Simulation summary

[MACE-MPA-0 (machine-learned potential)] rock-salt germanium carbide: volume = 11.0 Å³ per atom
[LAK] trigonal HfZrTiN3 (space group P3m1, trigonal) (remark: doubtful: it includes the strain energy of another functional's geometry): formation energy = -1.79 eV per atom
[GLLB-SC] monoclinic HgNCl (space group P2_1/c, monoclinic), at 4 GPa: hole mass (harmonic mean over directions) = 0.500 m_e
[LDA] ZrAl (space group P4/mmm): volume = 18.4 Å³ per atom